Calculations on the etch step (*O)SiF3 + HCl(g) → *OH + SiClF3(g) (HCl breaking the last Si-O back bond; once the site has reacted with 2 HF) on amorphous SiO2 with an OH coverage of 4.1 nm⁻² (starting geometry around one Si atom: Si-F bonds of 1.57, 1.57 and 1.57 Å, Si-O bond of 1.59 Å, in a cell of 1.45 nm²) with rev-vdW-DF2//r2SCAN+rVV10 (remark: not checked against measurements; a better way to the gas may need less; one patch of a glass that a learned potential made; one site of one small amorphous model; the surface is metastable, as it has a lower form) yield a desorption energy of the gaseous product of 0.30 eV.